Simulation summary

tetragonal Zr5Co2Rh in I4/mcm | DFT-r2SCAN | mean atomic volume 18.4 Å³/atom
trigonal AcBiSnO6 in P-31c | DFT-r2SCAN | mean atomic volume 15.7 Å³/atom